Calculated properties

formula	symmetry	functional	result
ordered Sr$_{0.25}$Ca$_{0.75}$O	Pm$\bar{3}$m, No. 221	HISS+SOC	calculated band gap 5.83 eV
intermetallic Pd$_2$Cu$_2$InSn	I4mm, No. 107	r2SCAN	volume 16.6 Å³ per atom
sodium silver aluminum fluoride NaAg$_2$AlF$_6$	Fm$\bar{3}$m, No. 225	vdW-DF-C09	volume 12.3 Å³ per atom
NbMoSi$_4$C$_6$	P3m1, No. 156	r2SCAN	energy of formation -0.01 eV per atom